Calculated properties

TiFe (Pm-3m) (wavelength: 633, thickness: 10) was studied in r2SCAN, for the best-conducting or the mean polarisation (remark: above a zero of ε1 at 0.59 eV that is too damped to count), where its energy of the first plasmon for the polarisation of highest conductivity or averaged over polarisations equals 10.27 eV.